Computed values

1. S (sulfur) (space group P-1), pressure: 0.5 GPa: r2SCAN+D3(BJ) calculated smallest direct gap 2.460 eV
2. GaAlSTeSe (space group P1): DFT (PBEsol) calculated smallest direct gap 1.770 eV